Simulation summary

When the O_i-Ge_Si complex in quartz (silicon(IV) oxide) (P3_221) (charge +2, spin 1, about C1 symmetry, nucleus: O with 2 Si at 1.62 Å, 2.93 Å from the atom with the most spin) is calculated with r2SCAN on HSE06 geometries (remark: in a test radical the isotropic part was over 25% off the all-electron value), the ¹⁷O isotropic hyperfine coupling constant is -2.19 MHz and the anisotropic ¹⁷O hyperfine coupling constant b (A∥ = a + 2b) is -1.10 MHz.
When the V_O-N_O complex in hafnium(IV) oxide (Pca2_1) (charge 0, spin 1/2, on the O site with 3 Hf at a mean 2.10 Å and the O site with 4 Hf at a mean 2.18 Å, about C1 symmetry, nucleus: O with 4 Hf at 2.13 to 2.29 Å, 2.13 Å from the atom with the most spin) is calculated with PBEsol on HSE06 geometries (remark: the electron may be partly the host's own), the ¹⁷O isotropic hyperfine coupling constant is -13.8 MHz, the anisotropic ¹⁷O hyperfine coupling constant b (A∥ = a + 2b) is -2.00 MHz, the CQ(¹⁷O) is -1.11 MHz and the integrated spin magnetization in the atom's Voronoi volume is 0.015 electrons.